Computed values

[r2SCAN] ZnIrRhV in Pmm2, orthorhombic: bulk modulus K = 234 GPa
[r²SCAN+rVV10] Sn2BiSb in R-3m: bulk modulus K = 58 GPa
[r²SCAN+rVV10] PrBr3 in P63/m: bulk modulus K = 35 GPa
[r2SCAN] RhW4V5 in P4/mmm, tetragonal: bulk modulus K = 257 GPa
[r2SCAN] GaRhNiTi in I-4m2, tetragonal: bulk modulus K = 199 GPa
[r2SCAN] V7Mo2 in C2/m: bulk modulus K = 198 GPa
[r2SCAN] Sn4La3 in Cmcm, orthorhombic: bulk modulus K = 57 GPa
[r2SCAN] In5IrYb in P4/mmm, tetragonal: bulk modulus K = 75 GPa
[r²SCAN+rVV10] Bi4Pd2Ba3 in C2/m, monoclinic: bulk modulus K = 44 GPa
[r²SCAN+rVV10] TiTeSe4 in C2/m, monoclinic: bulk modulus K = 33 GPa
[r2SCAN] Ni6ScP4 in P-6m2, hexagonal: bulk modulus K = 189 GPa
[r2SCAN] Zn17Yb2 in R-3m, rhombohedral: bulk modulus K = 86 GPa
[r²SCAN+rVV10] CuCs5O2Se in P4/mmm, tetragonal: bulk modulus K = 23 GPa
[r²SCAN+rVV10] C11H14N2O4 in P21, monoclinic: bulk modulus K = 14 GPa
[r2SCAN] Y3Au4Zn2 in Amm2: bulk modulus K = 99 GPa
[r2SCAN] CrBeLa3S7 in P63, hexagonal: bulk modulus K = 59 GPa
[r²SCAN+U] GaMnLa2O6 in P21/c, monoclinic: bulk modulus K = 161 GPa
[r²SCAN+rVV10] ZrSnF6 in P2/c: bulk modulus K = 50 GPa
[r2SCAN] IrRuCaAs2 in I-4m2, tetragonal: bulk modulus K = 85 GPa
[r2SCAN] CoV6Ge in Pm-3, cubic: bulk modulus K = 197 GPa
[r2SCAN] Sc4Zn3Sn in R-3m: bulk modulus K = 80 GPa
[r2SCAN] Mg3Zr2In3 in Pmmm: bulk modulus K = 76 GPa
[r²SCAN+U] MoMnSr2O6 in P21/c, monoclinic: bulk modulus K = 136 GPa
[r2SCAN] LaTiTeO6 in P312: bulk modulus K = 135 GPa